Formula	Space group	Case	Method	Remark	Result
Nb2S8SnZr	#156	Pb incorporated on the Sn sublattice, 1 in 4	r2SCAN+rVV10+SOC	-	density of states within about 0.4 eV of the Fermi energy 0.349 states/eV per atom
Al2CoCu2PtZr2	#115	-	r2SCAN+rVV10	-	density of states within about 0.4 eV of the Fermi energy 0.557 states/eV per atom
Ag2InY5	#140	Hg incorporated on the In sublattice, 1 in 4	vdW-DF-cx	-	density of states within about 0.4 eV of the Fermi energy 1.281 states/eV per atom
Cu2Pt3	#164	-	r2SCAN+SOC	-	density of states within about 0.4 eV of the Fermi energy 0.737 states/eV per atom
Cr2Ti	#227	-	r2SCAN+rVV10	-	density of states within about 0.4 eV of the Fermi energy 0.584 states/eV per atom
Al4Cu2IrNi	#35	-	r2SCAN	-	density of states within about 0.4 eV of the Fermi energy 0.272 states/eV per atom
pentaniobium trisilicide (Nb5Si3)	#69	Ir incorporated on the Si sublattice (10-fold site), 1 in 12	AM05	-	density of states within about 0.4 eV of the Fermi energy 0.474 states/eV per atom
S5Sc5Si	#12	Hf incorporated on the Sc sublattice (site 1 of 3), 1 in 20	PBEsol	-	density of states within about 0.4 eV of the Fermi energy 0.232 states/eV per atom
Au2BaGa2	#139	-	r2SCAN+SOC	-	density of states within about 0.4 eV of the Fermi energy 0.493 states/eV per atom
CuMgSb	#36	-	vdW-DF3-opt1	-	density of states within about 0.4 eV of the Fermi energy 0.168 states/eV per atom
Zr2TaSeS4Te	Cm	-	rev-vdW-DF2	-	density of states within about 0.4 eV of the Fermi energy 0.403 states/eV per atom
CsCl-type RuSi	Pm-3m	Pt substituting for Si, 1 in 16	r2SCAN	-	density of states within about 0.4 eV of the Fermi energy 0.235 states/eV per atom
Ir3PtSi4Zr2	#115	neutral Ir on the Zr site, 40-atom cell	r2SCAN	-	density of states within about 0.4 eV of the Fermi energy 0.384 states/eV per atom
B2 nickel monoaluminide	-	Hf incorporated on the Al sublattice, 6.25% Hf	r2SCAN+rVV10+SOC	-	density of states within about 0.4 eV of the Fermi energy 0.425 states/eV per atom
CoCrMn2	#123	neutral Mn on the Co site, 32-atom cell	PBEsol	doubtful	density of states within about 0.4 eV of the Fermi energy 0.834 states/eV per atom; spin polarization ratio near the Fermi energy 35.59 %; cell spin magnetic moment 35.88 μB; largest on-site spin moment 2.283 μB
As3GaIn4N2	#12	-	PBEsol	-	density of states within about 0.4 eV of the Fermi energy 0.354 states/eV per atom